Calculations on Rb2MnBr4 (Fmmm) (-1% uniaxial strain along [001]) with r²SCAN (remark: doubtful) yield an electron effective mass m* of 4.39 mₑ. With PET-OMat-S (machine-learned potential), we obtain for trigonal intermetallic AgCu8 (P-31m) a Debye temperature from elastic constants of 303.3 K. Calculations on trigonal intermetallic Rh2Ga2Sn (P-3m1) with PET-OMAD-S (machine-learned potential) yield an E_f of -0.5 eV per atom. Calculations on trigonal Ta2Nb2S5Se3 (P3m1) (external pressure of 3 GPa) with LDA yield a mean density of states in a window of roughly ±0.4 eV centred on EF of 0.501 states/eV per atom. With EAM (force field), we obtain for tetragonal intermetallic Fe3Pt2Co3 (P-4m2) an elastic constant C44 of 91.68 GPa, a ν_VRH of 0.396, a vL (polycrystal) of 4.230 km/s, a S-wave velocity of the polycrystalline material of 1.755 km/s and a Debye temperature from elastic constants of 259.2 K. With PBEsol, we obtain for orthorhombic intermetallic V15Fe (Cmmm) (external pressure of 16 GPa) a mean density of states in a window of roughly ±0.4 eV centred on EF of 1.313 states/eV per atom. Calculations on rhombohedral In4Se3 (tetraindium triselenide) (R-3m) with PBEsol (remark: doubtful) yield a mean density of states in a window of roughly ±0.2 eV centred on EF of 0.428 states/eV per atom. Calculations on orthorhombic C2Cl4N3P (Cmcm) with r²SCAN (remark: doubtful: it includes the strain energy of another functional's geometry) yield an E_f of -0.3 eV per atom.